Computed values

Task: estimate the HSE06 on r²SCAN+rVV10 geometries result for (Gd, Ta) co-doped monoclinic Hf0.5Zr0.5O2 (P21/c) with 3.12% Gd and 3.12% Ta on the cation sites (fully relaxed, single Hf15Zr15GdTaO64 SQS) (remark: not checked against measurements; 4f levels left out).
Answer: highest filled level relative to the polar Pca21 phase's (aligned at the anions) 0.00 eV and lowest empty level relative to the polar Pca21 phase's (aligned at the anions) -0.11 eV

Q: What does r²SCAN+rVV10 give for one H2 molecule in amorphous Al2SiO5 (at one cell's lowest site, centred 2.37 Å from the nearest atom of the undisturbed glass, closest contact H to O 2.27 Å) (remark: not checked against measurements; a learned potential made the glass)?
A: The solution energy (from the free gas, negative if bound) is -0.20 eV and the zero-point correction to the solution energy is 0.12 eV.

Task: estimate the DFT (LDA) result for wz-ZnO with a cation-site Cd concentration of 25% ((0001)-oriented film at +3% biaxial strain, single Zn36Cd12O48 special quasirandom structure) (remark: not checked against measurements; the gap is narrow, which makes responses unsure).
Answer: electromechanical coupling kt² 19.7 %

Task: estimate the HSE06 ΔSCF on r²SCAN+rVV10 geometries result for a C atom (bonded to O and 2 C; one of 6 alike) of gaseous tris(acetylacetonato)cobalt (Co(acac)3) (isolated gas-phase molecule).
Answer: core-level C 1s binding energy (from the vacuum level, calibrated to one measured line) 292.07 eV and core-level C 1s binding-energy shift (relative to C bonded to 4 H in gaseous CH4) 1.23 eV

Task: estimate the r²SCAN+rVV10 result for wz-AlN with a cation-site Y concentration of 16.7% (fully relaxed, single Al40Y8N48 SQS).
Answer: density 3.731 g/cm³, effective polar phonon frequency (perpendicular to c) 600 cm-1 and effective polar phonon frequency (along c) 520 cm-1

Q: What does rev-vdW-DF2 give for the band of the symmetric Si-H stretch of SiH3 bonded to Si (one mode per cell) at the reacting site after the step SiH4(g) → SiH3* + H* (at an adatom and the nearest rest atom (bare Si and bare Si)) on clean Si(111)-2×2 with adatoms (in-plane cell area of 1.5 nm²) (remark: the product may have lower forms)?
A: The mean length of the stretching bonds is 1.498 Å.

Q: What does r²SCAN+rVV10 give for a 4-atom Rh cluster on monolayer MoSe2 (lowest form found, unreacted with the surface) (remark: this method missed its lab check)?
A: The binding energy per atom against isolated adatoms (positive if bound) is 0.74 eV, the energy per atom relative to the bulk metal is 2.36 eV and the binding energy per atom against free atoms (positive if bound) is 3.42 eV.

Q: What does transition-state theory on r²SCAN-D4//PBE0-D3(BJ) give for the gas-phase reaction Zr(tBu)4 → ZrH(tBu)3 + Me2C=CH2 (remark: not checked against measurements)?
A: The log10 of the high-pressure rate constant in s⁻¹ (200 °C) is -2.2, the log10 of the high-pressure rate constant in s⁻¹ (300 °C) is 0.5 and the log10 of the high-pressure rate constant in s⁻¹ (400 °C) is 2.4.

Q: What does DFT-PBEsol give for L12 NbRh3?
A: The lattice constant a is 3.8455 Å.
In experiments on it, a = 3.865 Å (L1_2).

Task: estimate the optB88-vdW//rev-vdW-DF2 result for the elementary step *Si(CH3)3(OC(CF3)(CHC(CF3)(O))) → *Si(CH3)2(OC(CF3)(CHC(CF3)(O))) + *CH3 over Ru(0001) (remark: the same calculation in rev-vdW-DF2 missed its lab check).
Answer: activation barrier from the adsorbed reactant 0.93 eV and energy of the transition state relative to the gas-phase reactant -1.90 eV

Q: What does DFT-r2SCAN give for substitutional hydrogen on an oxygen site (H_O) in amorphous Ga2O3 (q = +1, H–Ga = 1.71 and 1.77 Å, nearest O at 2.65 Å from H) (remark: a learned potential made the glass; this method's wavenumbers just missed their lab check)?
A: The highest harmonic wavenumber of H is 1509 cm-1 and the Bader charge of H is -0.50 e.

Task: estimate the PBEsol (partly with r²SCAN force constants) + T-matrix and Boltzmann transport result for calcium replacing gallium in wurtzite gallium nitride (charge state -1, free-carrier scattering neglected, defect concentration 1 × 10²⁰ cm⁻³) (remark: the same calculation in r2SCAN missed its lab check on dopants that give free carriers).
Answer: mean phonon-defect scattering rate from the mass change alone (1 THz) 0.0086 ns⁻¹, mean phonon-defect scattering rate from the mass change alone (1.5 THz) 0.044 ns⁻¹, mean phonon-defect scattering rate from the mass change alone (2 THz) 0.14 ns⁻¹, mean phonon-defect scattering rate from the mass change alone (3 THz) 0.75 ns⁻¹, mean phonon-defect scattering rate from the mass change alone (4 THz) 3.3 ns⁻¹ and mean phonon-defect scattering rate from the mass change alone (6 THz) 25 ns⁻¹

Q: What does r²SCAN+rVV10 give for the etch step (*C)3SiF + H(g) → (*C)2SiHF + *C• (H• breaking the Si-C back bond, from the Si side) on 4H-SiC(0001) with a monolayer of F (one on each outermost Si atom) (simulation cell of 0.98 nm²) (remark: on the hexagonally stacked one of this polytype's two terraces)?
A: The Si-H distance at the transition state (a bond that the reaction forms) is 1.58 Å and the Si-C distance at the transition state (a bond that the reaction breaks) is 2.17 Å.

Task: estimate the r²SCAN with semicore states result for an O atom (bonded to 2 In and 2 Ga at 1.88 to 2.41 Å) in amorphous InGaZnO4 of low density (4.75 g/cm³) (defect-free, quenched sample 6) (remark: such values missed their lab check; a learned potential made the glass).
Answer: quadrupole coupling C_Q of ¹⁷O -3.05 MHz

Q: What does ωB97M-V//ωB97X-D3(BJ) give for the Hf(OH)2 + F⁺ + 2e⁻ channel in the electron ionization of gas-phase HfF(OH)2 (remark: not checked against measurements)?
A: The thermochemical threshold energy at 0 K is 23.99 eV.

Q: What does r²SCAN + Boltzmann transport with a constant mean free path give for LiYCu2P2 [P-3m1, #164] (cell and coordinates from the r²SCAN meta-GGA) (remark: this method missed its lab check; the bands' parts of the mean Hall coefficient nearly cancel, so unequal scattering could change even its sign)?
A: The ordinary weak-field Hall coefficient at 295 K (negative if electron-like) (field along a) is -40.1 ×10⁻¹⁰ m³/C, the ordinary weak-field Hall coefficient at 295 K (negative if electron-like) (field along c) is 27.0 ×10⁻¹⁰ m³/C and the ordinary weak-field Hall coefficient at 295 K (negative if electron-like) (averaged over directions) is -17.7 ×10⁻¹⁰ m³/C.

Task: estimate the ωB97M-V//ωB97X-D3(BJ) result for the gas-phase dissociation SiMe2(OSiMe3)⁻ → SiMe2⁻ + OSiMe3 (remark: not checked against measurements).
Answer: dissociation energy at 0 K 5.23 eV

Q: What does B2GP-PLYP-D3(BJ)//ωB97X-D3(BJ) give for the gas-phase ion-pair formation e⁻ + ZrCl4(py) → ZrCl4⁻ + pyridine⁺ + e⁻ (py: pyridine) (remark: not checked against measurements)?
A: The thermochemical threshold energy at 0 K is 8.68 eV.

Task: estimate the ωB97M-V/SMD//B3LYP-D4 with 12 explicit outer waters result for the aqueous equilibrium [MoO3(OH)]⁻ + C2H4O2 ⇌ [MoO3(C2H3O2)(H2O)]⁻ (ligand, in any protonation state: acetate) (remark: not checked against measurements, and ωB97M-V/SMD's mean absolute error on binding constants is 1.8 log units).
Answer: log10 of the equilibrium constant at 25 °C -0.4 and standard Gibbs energy of reaction at 25 °C 2.3 kJ/mol

Q: What does DFT-r2SCAN give for indium replacing silicon in β-silicon nitride (relaxed off-site In, interstitial–vacancy-like configuration, defect charge -3)?
A: The on-site force constant of In (softest direction) is 6.9 eV/Å², the on-site force constant of In (intermediate direction) is 8.9 eV/Å² and the on-site force constant of In (stiffest direction) is 18.7 eV/Å².

Q: What does ωB97M-V//ωB97X-D3(BJ) give for the gas-phase ion-pair formation e⁻ + W(iPr)F5 → W(iPr)F4⁺ + F⁻ + e⁻ (remark: not checked against measurements)?
A: The thermochemical threshold energy at 0 K is 8.98 eV.

Q: What does rev-vdW-DF2//r²SCAN+rVV10 give for the reaction Hf(OCH3)2* + CH3OH(g) → Hf(OCH3)3* + H* (on O) at a top Hf atom (originally bonded to 6 O) on bare (-111) surface of monoclinic HfO2 (surface area of 1.31 nm² per cell) (remark: not checked against measurements; a state may be metastable)?
A: The reaction energy of the ligand's uptake is -0.90 eV.

Task: estimate the RPBE ΔSCF on r²SCAN+rVV10 geometries result for a Cl atom (bonded to Mo, and to Mo of the surface; one of 2 alike) of intact adsorbed MoCl5 on clean Mo(110) (surface coverage 0.89 nm⁻²) (remark: its lab check passed, but had no case like this; may be in another magnetic state; at best metastable, as a reacted form is lower).
Answer: core-level Cl 2p3/2 binding energy (from the Fermi level, calibrated to one measured line) 198.66 eV

Task: estimate the transition-state theory on optB88-vdW//r²SCAN+rVV10 (no better than guessing on published processes) result for the initial uptake of bis(tert-butylimido)bis(dimethylamido)molybdenum after the inhibitor acetic acid (100 Pa; a layer with a one-molecule gap in each cell wherever it stays) on bare W(110) vs. amorphous Si3N4 (4.3 nm⁻² NH2, 4.3 nm⁻² NH) (P_prec = 10 Pa) (remark: r2SCAN+rVV10 missed its lab check on sticking probabilities; first steps on ideal surfaces, not a film's selectivity; one patch of a glass that a learned potential made; the slab has a lower form; this approach missed its lab check on selectivity; uptake on Si3N4 is rough; uptake on W(110) is rough).
Answer: log10 of the uptake rate on W(110) over that on Si3N4 (150 °C) -41.5, log10 of the uptake rate on W(110) over that on Si3N4 (250 °C) -33.6 and log10 of the uptake rate on W(110) over that on Si3N4 (350 °C) -28.2